Calculated properties

Zn-substituted polar orthorhombic ZrO2 with Zn on 3.12% of cation sites and 1.56% of the O sites vacant to compensate it, (001) film at +2% biaxial strain, one quasi-random Zr31ZnO63 cell, uniform polarization reversal with oxygen crossing the cation planes, through Pbcm by PBEsol (remark: the same calculation in r2SCAN+rVV10 missed its lab check; real films switch at far lower fields) → forward-switching intrinsic Ec, from the steepest gradient of the energy–polarization path 13.6 MV/cm, backward intrinsic coercive field (maximum-slope estimate from the switching path) 13.6 MV/cm
In-substituted polar orthorhombic HfO2 with In on 6.25% of cation sites and 1.56% of the O sites vacant to compensate it, (111) film at 0% biaxial strain, one quasi-random Hf30In2O63 cell, uniform polarization reversal through the tetragonal structure by PBEsol (remark: the same calculation in r2SCAN+rVV10 missed its lab check; real films switch at far lower fields) → forward-switching intrinsic Ec, from the steepest gradient of the energy–polarization path 15.7 MV/cm, backward intrinsic coercive field (maximum-slope estimate from the switching path) 15.9 MV/cm
Pca2₁ ZrO2 with 12.5% Ce on the cation sites, (001) film at +2% biaxial strain, one quasi-random Zr28Ce4O64 cell, uniform polarization reversal with the polar and spacer layers swapping roles by r2SCAN (remark: the same calculation in r2SCAN+rVV10 missed its lab check; real films switch at far lower fields) → forward-switching intrinsic Ec, from the steepest gradient of the energy–polarization path 17.0 MV/cm, backward intrinsic coercive field (maximum-slope estimate from the switching path) 20.2 MV/cm
In-substituted polar orthorhombic ZrO2 with In on 6.25% of cation sites and 1.56% of the O sites vacant to compensate it, (111) film at +2% biaxial strain, one quasi-random Zr30In2O63 cell, uniform polarization reversal with oxygen crossing the cation planes, through Pbcm by r²SCAN+rVV10 (remark: this method missed its lab check; real films switch at far lower fields) → forward-switching intrinsic Ec, from the steepest gradient of the energy–polarization path 15.4 MV/cm, backward intrinsic coercive field (maximum-slope estimate from the switching path) 16.1 MV/cm
Ga-substituted polar orthorhombic Hf0.75Zr0.25O2 with Ga on 12.5% of cation sites and 3.12% of the O sites vacant to compensate it, stress-free, one quasi-random Hf21Zr7Ga4O62 cell, uniform polarization reversal with oxygen crossing the cation planes, through Pbcm by PBEsol (remark: the same calculation in r2SCAN+rVV10 missed its lab check; includes an atom's hop to another site; real films switch at far lower fields) → forward-switching intrinsic Ec, from the steepest gradient of the energy–polarization path 17.3 MV/cm, backward intrinsic coercive field (maximum-slope estimate from the switching path) 14.1 MV/cm
Sc-substituted polar orthorhombic HfO2 with Sc on 6.25% of cation sites and 1.56% of the O sites vacant to compensate it, (111) film at -2% biaxial strain, one quasi-random Hf30Sc2O63 cell, uniform polarization reversal through the tetragonal structure by LDA (remark: the same calculation in r2SCAN+rVV10 missed its lab check; the tetragonal structure is no minimum here, so the path may pass by others; real films switch at far lower fields) → forward-switching intrinsic Ec, from the steepest gradient of the energy–polarization path 13.6 MV/cm, backward intrinsic coercive field (maximum-slope estimate from the switching path) 12.0 MV/cm
ZrO2:(Y,H) in the polar Pca2₁ phase, 6.25% cation-site Y and 3.12% anion-site H, stress-free, one quasi-random Zr30Y2O62H2 cell, uniform polarization reversal with oxygen crossing the cation planes, through Pbcm by LDA (remark: the same calculation in r2SCAN+rVV10 missed its lab check; real films switch at far lower fields) → forward-switching intrinsic Ec, from the steepest gradient of the energy–polarization path 13.9 MV/cm, backward intrinsic coercive field (maximum-slope estimate from the switching path) 13.9 MV/cm
polar orthorhombic (Pca21) ZrO2 with Sn on 6.25% of the cation sites, (001) film at -2% biaxial strain, one quasi-random Zr30Sn2O64 cell, uniform polarization reversal with the polar and spacer layers swapping roles by PBEsol (remark: the same calculation in r2SCAN+rVV10 missed its lab check; real films switch at far lower fields) → forward-switching intrinsic Ec, from the steepest gradient of the energy–polarization path 11.3 MV/cm, backward intrinsic coercive field (maximum-slope estimate from the switching path) 11.3 MV/cm
Ga-substituted polar orthorhombic Hf0.5Zr0.5O2 with Ga on 12.5% of cation sites and 3.12% of the O sites vacant to compensate it, (111) film at 0% biaxial strain, one quasi-random Hf14Zr14Ga4O62 cell, uniform polarization reversal with oxygen crossing the cation planes, through Pbcm by PBEsol (remark: the same calculation in r2SCAN+rVV10 missed its lab check; includes an atom's hop to another site; real films switch at far lower fields) → forward-switching intrinsic Ec, from the steepest gradient of the energy–polarization path 15.4 MV/cm, backward intrinsic coercive field (maximum-slope estimate from the switching path) 12.9 MV/cm
Y-doped polar orthorhombic HfO2 (Pca2₁) with Y on 12.5% of cation sites, compensating vacancies on 3.12% of O sites, and the dopants filling adjacent cation planes normal to b in turn, stress-free, Hf28Y4O62 cell, uniform polarization reversal with the polar and spacer layers swapping roles by PBEsol (remark: the same calculation in r2SCAN+rVV10 missed its lab check; real films switch at far lower fields) → forward-switching intrinsic Ec, from the steepest gradient of the energy–polarization path 10.8 MV/cm, backward intrinsic coercive field (maximum-slope estimate from the switching path) 7.5 MV/cm
wurtzite-structure AlN containing 16.7 at.% calcium and 16.7 at.% silicon relative to total cations, (0001) film at +2% biaxial strain, one quasi-random Al32Ca8Si8N48 cell, uniform polarization reversal through the layered hexagonal structure by r2SCAN (remark: the same calculation in r2SCAN+rVV10 missed its lab check; real films switch at far lower fields) → forward-switching intrinsic Ec, from the steepest gradient of the energy–polarization path 34.4 MV/cm, backward intrinsic coercive field (maximum-slope estimate from the switching path) 35.5 MV/cm
Pca2₁ HfO2 with 6.25% Sn on the cation sites, (001) film at 0% biaxial strain, one quasi-random Hf30Sn2O64 cell, uniform polarization reversal through the tetragonal structure by LDA (remark: the same calculation in r2SCAN+rVV10 missed its lab check; real films switch at far lower fields) → forward-switching intrinsic Ec, from the steepest gradient of the energy–polarization path 20.2 MV/cm, backward intrinsic coercive field (maximum-slope estimate from the switching path) 19.4 MV/cm